DFT results

- C2H6 adsorbed on α-cristobalite SiO2(101) with 4.9 Si-CH3 per nm², coverage 0.61 per nm², intact: HSE06-D3//r²SCAN+rVV10 (remark: not checked against measurements) adsorption energy (negative if bound) -0.23 eV